Computed values

At the r²SCAN level, Zr₃BeN (Cmcm, orthorhombic) shows a density of 6.10 g/cm³, an energy above competing phases of -18 meV/atom, a cohesive energy of 6.05 eV/atom and a states at Fermi level of 0.70 per eV per atom.
At the the Bethe-Salpeter equation (on r2SCAN's bands) level, BaSrZnWO₆ (F4̄3m, cubic) (gap: HSE06) shows a binding energy of the lowest singlet exciton by the Bethe-Salpeter equation of 1.095 eV, a height of the first bright exciton above the lowest singlet of 351 meV, a separation of the lowest singlet from the first that isn't dark of 197 meV, a total oscillator strength of the first bright exciton of 2.23 per nm³, a best-polarised oscillator strength of the first bright exciton of 2.2 per nm³ and a height of the lowest singlet exciton above the lowest triplet of 357.5 meV.
At the r2SCAN's bands fitted to HSE06's (with spin-orbit coupling) level, Na₂ZnSiO₄ (sodium zinc orthosilicate) (Pc, monoclinic) shows a band gap of the bands used, in HSE06 with spin-orbit coupling of 5.11 eV.
At the r2SCAN, with independent particles level, LiGdSn₂ (Cmcm, orthorhombic) shows a film's extinction coefficient k at 365 nm of 2.99 and a film's refractive index n at 365 nm of 2.57.